Simulation summary

r2SCAN+rVV10 run on perovskite-phase CaTiO3 with 1 tungsten substituted for titanium and 1 calcium vacancy for every 8 formula units, energetically preferred among sampled configurations, mechanically free, P1 structure (remark: not checked against measurements) finished: mean bond length of Ca = 2.464 Å, shortest bond of Ca = 2.306 Å, effective coordination number of Ca = 7.8, largest displacement of Ca from its ideal site = 0.33 Å, mean bond length of Ti = 1.946 Å, shortest bond of Ti = 1.816 Å